First-principles data

ordered Ge$_{0.25}$Si$_{0.75}$C (Pmn2$_1$, #31), temperature: 300 / r2SCAN / largest eigenvalue of κ$_{lat}$ (r2SCAN, phonon BTE, T = 300 K): 206.96 W/(m·K) / average LTC at room temperature excluding isotope scattering, from r2SCAN Boltzmann transport calculations: 237.31 W/(m·K) / four-phonon (4ph) share of scattering among the phonons responsible for heat transport at room temperature from the Peierls–Boltzmann equation in r2SCAN: 1.0 % / phonon MFP at 50% of cumulative κ$_L$ at room temperature from the Boltzmann transport equation with r2SCAN: 1015.4 nm / lattice thermal conductivity along the a axis at room temperature from the Boltzmann transport equation with r2SCAN: 202.40 W/(m·K) / lattice contribution to the thermal conductivity along b at room temperature (Boltzmann transport, r2SCAN meta-GGA): 188.36 W/(m·K)
PdPt$_2$S$_3$ (P4$_2$/mmc, #131), temperature: 300 / r2SCAN / largest eigenvalue of κ$_{lat}$ (r2SCAN, phonon BTE, T = 300 K): 49.60 W/(m·K) / average LTC at room temperature excluding isotope scattering, from r2SCAN Boltzmann transport calculations: 44.25 W/(m·K) / four-phonon (4ph) share of scattering among the phonons responsible for heat transport at room temperature from the Peierls–Boltzmann equation in r2SCAN: 8.0 % / phonon MFP at 50% of cumulative κ$_L$ at room temperature from the Boltzmann transport equation with r2SCAN: 137.3 nm / lattice thermal conductivity along the a axis at room temperature from the Boltzmann transport equation with r2SCAN: 49.60 W/(m·K) / lattice contribution to the thermal conductivity along b at room temperature (Boltzmann transport, r2SCAN meta-GGA): 49.60 W/(m·K)